## tetragonal Cs₂KNbTe₄ (I4̄2m)
r2SCAN + spin-orbit coupling results
valence-band spin-orbit splitting ΔSO: 0.40 eV
valence-band spin splitting Δv: 0.00 meV
spin-splitting coefficient αVB: 0.10 eV Å
conduction-band spin splitting: 0.00 meV
linear spin-splitting coefficient of the conduction band: 0.06 eV Å

## tetragonal CdGeHgSe₄ (I4̄)
r2SCAN + spin-orbit coupling results
valence-band spin-orbit splitting ΔSO: 0.32 eV
valence-band spin splitting Δv: 0.00 meV
spin-splitting coefficient αVB: 0.06 eV Å
conduction-band spin splitting: 0.00 meV
linear spin-splitting coefficient of the conduction band: 0.09 eV Å

## cubic K₄Nb₃O₁₂Pa (Im3̄m)
r2SCAN + spin-orbit coupling results
valence-band spin-orbit splitting ΔSO: 0.018 eV
valence-band spin splitting Δv: 0.00 meV
spin-splitting coefficient αVB: 0.00 eV Å
conduction-band split-off energy: 0.14 eV
conduction-band spin splitting: 0.00 meV

## tetragonal Ag₂CuTaTe₄ (P4̄2m)
r2SCAN + spin-orbit coupling results
valence-band spin-orbit splitting ΔSO: 0.29 eV
valence-band spin splitting Δv: 0.00 meV
spin-splitting coefficient αVB: 0.22 eV Å
conduction-band spin splitting: 75 meV
linear spin-splitting coefficient of the conduction band: 0.58 eV Å

## cubic BaCs₂O₆Os (Fm3̄m)
r2SCAN + spin-orbit coupling results
valence-band spin-orbit splitting ΔSO: 0.018 eV
valence-band spin splitting Δv: 0.00 meV
spin-splitting coefficient αVB: 0.00 eV Å
conduction-band spin splitting: 0.00 meV
linear spin-splitting coefficient of the conduction band: 0.00 eV Å

## monoclinic CaSe₂Te₂Y₂ (P2/m)
r2SCAN + spin-orbit coupling results
valence-band spin-orbit splitting ΔSO: 0.66 eV
valence-band spin splitting Δv: 0.00 meV
spin-splitting coefficient αVB: 0.00 eV Å
conduction-band spin splitting: 0.00 meV
linear spin-splitting coefficient of the conduction band: 0.00 eV Å

## hexagonal GeMg₂SiSr₂ (P6̄m2)
r2SCAN + spin-orbit coupling results
valence-band spin-orbit splitting ΔSO: 0.12 eV
valence-band spin splitting Δv: 0.00 meV
conduction-band spin splitting: 0.00 meV
linear spin-splitting coefficient of the conduction band: 0.05 eV Å

## orthorhombic LiMgP (Pnma)
r2SCAN + spin-orbit coupling results
valence-band spin-orbit splitting ΔSO: 0.051 eV
valence-band spin splitting Δv: 0.00 meV
spin-splitting coefficient αVB: 0.00 eV Å
conduction-band spin splitting: 0.00 meV
linear spin-splitting coefficient of the conduction band: 0.00 eV Å

## orthorhombic BCuSe₂ (Pna2₁)
r2SCAN + spin-orbit coupling results
valence-band spin-orbit splitting ΔSO: 0.17 eV
valence-band spin splitting Δv: 0.00 meV
spin-splitting coefficient αVB: 0.13 eV Å
conduction-band spin splitting: 0.00 meV

## rhombohedral ordered Sr₀.₅Ca₀.₅S (R3̄m)
r2SCAN + spin-orbit coupling results
valence-band spin-orbit splitting ΔSO: 0.098 eV
valence-band spin splitting Δv: 0.00 meV
spin-splitting coefficient αVB: 0.00 eV Å
conduction-band spin splitting: 0.00 meV
linear spin-splitting coefficient of the conduction band: 0.00 eV Å

## cubic ordered Ba₀.₂₅Sr₀.₇₅O (Pm3̄m)
r2SCAN + spin-orbit coupling results
valence-band spin-orbit splitting ΔSO: 0.32 eV
valence-band spin splitting Δv: 0.00 meV
spin-splitting coefficient αVB: 0.00 eV Å
conduction-band split-off energy: 0.013 eV
conduction-band spin splitting: 0.00 meV

## cubic Cl₈Sn₃Sr (Pm3̄m)
r2SCAN + spin-orbit coupling results
valence-band spin-orbit splitting ΔSO: 0.002 eV
valence-band spin splitting Δv: 0.00 meV
spin-splitting coefficient αVB: 0.00 eV Å
conduction-band spin splitting: 0.00 meV
linear spin-splitting coefficient of the conduction band: 0.00 eV Å

## monoclinic Ba₂CaSe₄Sr (P2/m)
r2SCAN + spin-orbit coupling results
valence-band spin-orbit splitting ΔSO: 0.40 eV
valence-band spin splitting Δv: 0.00 meV
spin-splitting coefficient αVB: 0.00 eV Å
conduction-band spin splitting: 0.00 meV
linear spin-splitting coefficient of the conduction band: 0.00 eV Å

## cubic Cl₈Na₆Sr (Fm3̄m)
r2SCAN + spin-orbit coupling results
valence-band spin-orbit splitting ΔSO: 0.13 eV
valence-band spin splitting Δv: 0.00 meV
spin-splitting coefficient αVB: 0.00 eV Å
conduction-band spin splitting: 0.00 meV
linear spin-splitting coefficient of the conduction band: 0.00 eV Å

## trigonal As₄Ba₃Cd₂Li₂ (P3̄m1)
r2SCAN + spin-orbit coupling results
valence-band spin-orbit splitting ΔSO: 0.28 eV
valence-band spin splitting Δv: 0.00 meV
spin-splitting coefficient αVB: 0.00 eV Å
conduction-band spin splitting: 0.00 meV
linear spin-splitting coefficient of the conduction band: 0.00 eV Å

## cubic diammonium hexachloropalladate ((NH₄)₂PdCl₆) (Fm3̄m)
r2SCAN + spin-orbit coupling results
valence-band spin-orbit splitting ΔSO: 0.069 eV
valence-band spin splitting Δv: 0.00 meV
spin-splitting coefficient αVB: 0.00 eV Å
conduction-band spin splitting: 0.00 meV
linear spin-splitting coefficient of the conduction band: 0.00 eV Å